DFT results

1L GaS/IrO2 (110) interface / r2SCAN+rVV10 with HSE06 band edges (remark: this method failed a lab check: a barrier's change between two contacts, against spectra) / Schottky barrier Φn: 2.10 eV / Schottky barrier Φp: 1.17 eV
β-In0.25Ga1.75O3/β-Al0.25In0.25Ga1.5O3 on β-Ga2O3(010) / a dielectric-dependent hybrid + SOC (remark: this method failed a lab check: barrier for holes) / barrier height for holes going from β-In0.25Ga1.75O3 to β-Al0.25In0.25Ga1.5O3: -0.0465 eV
zinc-blende BeTe (110) on pyrochlore La2Zr2O7 (110) / r2SCAN+rVV10 / work per unit area to separate the interface into two free surfaces: 0.962 J/m2 / closest atomic contact across the interface: 1.53 Å / interface dipole: 1.97 eV
hcp Os (0001) on half-Heusler VFeSb (110) / r2SCAN+rVV10 / closest atomic contact across the interface: 2.49 Å / interface dipole: 1.44 eV